Simulation summary

compound, symmetry, system, functional, V/N [Å³ per atom]
AlGaS2Se, "Cm, No. 8", -, DFT (LDA), 22
La2ScAlO6, C2/m, -, SevenNet-0+D3(BJ) (machine-learned potential), 12
AgAuS, "Ima2, No. 46", P1 atomic arrangement with 50% mixed pairs, rev-vdW-DF2, 23
In2GeS, "Cm, No. 8", -, PET-OMat-S (machine-learned potential), 30
V5Rh6Ni, Immm, -2% uniaxial strain along [100], DFT-PBEsol, 13
Ni4ZnGaN2, P-6m2, -, r2SCAN+rVV10, 10
Ba4SiCl4, "C2/m, No. 12", -, PET-MAD-S 1.6 (machine-learned potential), 40
CdSnO2, "Pmm2, No. 25", 4 GPa, PET-OMat-S+D3(BJ) (machine-learned potential), 16
CaLaLiSSe2, "Cmcm, No. 63", -, DFT-r2SCAN, 25
ZnTaNi2, "P4/mmm, No. 123", -, DFT-PBEsol, 13
MnFePtNi5, "Amm2, No. 38", -, DFT-r2SCAN, 12
Ti2Nb4Mo8AlAg, "C2/m, No. 12", -, DFT-HSE06, 16